Simulation summary

crystal; space group; case; method; remark; result
trigonal TaNbC; P3m1, No. 156; (0001) in-plane biaxial strain of +0.75%; PBEsol; -; "density of states within about 0.2 eV of the Fermi energy 0.316 states/eV per atom; E_strain 2.498 meV/atom; avg. in-plane stress (+ = tension) 3.974 GPa"
fluorite-type CoSi2; -; uniaxially strained by -1% along [111]; PBE; -; "density of states within about 0.2 eV of the Fermi energy 0.348 states/eV per atom; mean carrier speed at the Fermi energy 7.368 10⁵ m/s; E_strain 1.052 meV/atom; uniaxial tensile stress (negative in compression) -2.558 GPa"
BaPdNiAs2; I-4m2; -0.5% biaxial strain in the (110) plane; PBEsol; -; "density of states within about 0.2 eV of the Fermi energy 0.694 states/eV per atom; E_strain 0.136 meV/atom; avg. in-plane stress (+ = tension) -0.318 GPa"
MoReS4; -; sheet; rSCAN; -; density of states within about 0.2 eV of the Fermi energy 0.563 states/eV per atom
NiAuSi2; Pmn21; -; r2SCAN; -; density of states within about 0.2 eV of the Fermi energy 0.332 states/eV per atom
MnPtAl4; I4/mmm; -; optB88-vdW; -; density of states within about 0.2 eV of the Fermi energy 0.398 states/eV per atom
trigonal HfTiVN3; P3m1, No. 156; keeping the HfTiNbN3 lattice; r2SCAN; -; density of states within about 0.2 eV of the Fermi energy 0.494 states/eV per atom
trigonal In2GaSb3; P3m1, No. 156; (0001) in-plane biaxial strain of +3%; LDA; doubtful; density of states within about 0.2 eV of the Fermi energy 0.048 states/eV per atom